Calculated properties

Formula & System & Method & Remark & Vacuum-level difference ΔE$_{vac}$ between the two sides (absolute value) [eV] \\
\hline
T-phase (P42/nmc) HfO$_2$ (001) film with 2 layers of metal ions and vacuum on both sides & planes indexed using lattice constants 3.6, 3.6, 5.2 Å, after adsorption of 2 H$_2$O on each face of the 25 Å² cell & PBEsol on r2SCAN+rVV10 geometries & not checked against measurements; the film left that phase as it relaxed, and what it became depends on the search; sensitive to the arrangement of H & 0.01 \\
T-phase (P42/nmc) ZrO$_2$ (110) film with 2 layers of metal ions and vacuum on both sides & planes indexed using lattice constants 3.6, 3.6, 5.2 Å, after adsorption of 2 H$_2$O on each face of the 26 Å² cell & PBEsol on r2SCAN+rVV10 geometries & not checked against measurements; sensitive to the arrangement of H & 0.01 \\